[r2SCAN meta-GGA] Y3Ag3TiS8 (R-3m): energy separation ΔE to the next valence band = 0.15 eV
[r2SCAN meta-GGA] La2Rh5P2 (P4/mmm): DOS at EF = 0.26 per eV per atom
[r2SCAN meta-GGA] SrAu3Zn2 (P6/mmm): DOS at EF = 0.33 per eV per atom
[r2SCAN meta-GGA] Ta2Nb5Ni6 (R-3m): σ_abs/V for a small spherical nanoparticle in water at λ = 400–700 nm = 11 μm²/μm³, σ_abs/V for a small spherical nanoparticle in water at λ = 700–1350 nm = 3.6 μm²/μm³
[r2SCAN shifted to the HSE06 gap] C12A7 (Ca12Al14O33) (I-4): refractive index n (λ → ∞) = 1.62, high-frequency relative permittivity = 2.62, real part of the complex refractive index at 589 nm = 1.64, Δn (long-wavelength limit) = 0.010, refractive-index anisotropy at 589 nm = 0.010, Abbe number (νd) = 43; vs experiment: Ca12Al14O33 (cubic, I-43d): refractive index = 1.61 (anhydrous)
[r2SCAN meta-GGA] Sc6SiP2Se3 (C2/m): elastic constant C44 = 82.5 GPa, elastic constant C55 = 55.3 GPa, elastic constant C66 = 51.0 GPa, elastic constant C15 = 15.1 GPa, elastic constant C25 = -7.5 GPa, elastic constant C35 = -5.8 GPa
[r2SCAN+rVV10] YAuBi2 (I4/mmm): average Bader charge of Y = 1.68 e, average Bader charge of Au = -0.85 e, average Bader charge of Bi = -0.42 e
[r2SCAN meta-GGA] Mg4Pd2Zn (P4/mmm) (remark: metallic, and in good metals electrons carry most of the heat): K/G = 2.63, longitudinal acoustic velocity = 4.69 km s⁻¹, transverse speed of sound = 2.35 km s⁻¹, average sound velocity = 2.64 km s⁻¹, Debye temperature = 299 K, minimal lattice thermal conductivity (k_min) = 0.76 W m-1 K-1
[r2SCAN meta-GGA] LaAuSnTe3 (Cmcm): r²SCAN energy gap without spin-orbit interaction = 0.38 eV
[r2SCAN meta-GGA] CaRhIn6 (P4/mmm): number of 4d electrons per rhodium atom in filled states = 8.5, occupied Rh 4d band centre relative to EF = -2.26 eV, number of 5s electrons per indium atom in filled states = 1.1, occupied In 5s band centre relative to EF = -5.83 eV, number of 5p electrons per indium atom in filled states = 2.1, occupied In 5p band centre relative to EF = -3.11 eV
[r2SCAN meta-GGA] Ca3AgGa3Si2 (P-62m): interband contribution to ε2 at 3 eV = 14, interband contribution to ε2 at 5 eV = 6.0
[r2SCAN meta-GGA] KZr2F8 (C2/m): ⟨μ_spin(Zr)⟩ including induced moments = 0.50 μ_B
[r2SCAN meta-GGA] Li3Al3(PO4)3(OH)2F (P1): mean atomic volume = 9 Å3/atom
[r2SCAN meta-GGA] Pm5Sm3N8 (R-3m): formation enthalpy = -1.7 eV per atom
[r2SCAN meta-GGA] VRh6Sb (P4/mmm): average Bader charge of V = 1.32 e, average Bader charge of Rh = -0.33 e, average Bader charge of Sb = 0.67 e
[r2SCAN meta-GGA] In2PaVO8 (Cmmm): calculated Eg (direct) = 1.75 eV, calculated Eg^SOC = 1.68 eV
[r2SCAN meta-GGA] Au5InSi (P4/mmm): PDOS(EF) of gold 5d orbitals per eV per atom of Au = 0.099, PDOS(EF) of indium 5s orbitals per eV per atom of In = 0.15, PDOS(EF) of indium 5p orbitals per eV per atom of In = 0.44, PDOS(EF) of silicon 3p orbitals per eV per atom of Si = 0.35
[r2SCAN meta-GGA] ZrTi3Fe4 (P4/mmm): reflectance at 450 nm = 49 %, reflectance at 550 nm = 49 %, reflectance at 633 nm = 50 %, reflectance at 650 nm = 50 %
[r2SCAN+rVV10] NaReH2Cl8 (P-1): elastic constant C45 = 1.5 GPa, elastic constant C46 = 0.4 GPa, elastic constant C56 = -0.1 GPa
[r2SCAN meta-GGA] YNiRuSi2 (I-4m2): incompressibility = 156 GPa
[r2SCAN meta-GGA] Y3RhIr2 (P4/mmm): shortest Y–Ir distance = 2.95 angstrom, shortest Y–Rh distance = 2.96 angstrom
[r2SCAN+rVV10] LiPaSn2S5 (Cmc2_1): average Bader volume per Li atom = 3.7 Å^3, average Bader volume per Pa atom = 18.7 Å^3, average Bader volume per Sn atom = 24.6 Å^3, average Bader volume per S atom = 29.6 Å^3
[r2SCAN meta-GGA] LaZnAl (Imma): ρλ figure of merit along the worst transport axis = 15.9 ×10⁻¹⁶ Ω m²
[r2SCAN shifted to the HSE06 gap] Mg(ClO4)2 (P21/c): direct absorption edge (α = 1 μm⁻¹) = 8.66 eV, calculated absorption onset energy minus bandgap = 0.79 eV, direct absorption edge (α = 10 μm⁻¹) = 9.05 eV, direct contribution to the absorption coefficient at 589 nm = 0.00 per μm, η_max of an ideal 0.5 μm thick solar cell (direct transitions only) = 0.0 %